DFT results

Compound	Space group	Theory	ε2 at 0.5 eV excluding the intraband (Drude) term	ε2 at 0.75 eV excluding the intraband (Drude) term	ε2 at 1 eV excluding the intraband (Drude) term	ε2 at 1.25 eV excluding the intraband (Drude) term	ε2 at 1.5 eV excluding the intraband (Drude) term	ε2 at 2 eV excluding the intraband (Drude) term
CaAuZn2Ga	#44	r2SCAN	67	27	26	26	23	15